Calculated properties

| Formula | Symmetry | Method | V/N [Å³/atom] |
|---|---|---|---|
| Ni2CoCuIn8 | P422 | vdW-DF2 | 22.1 |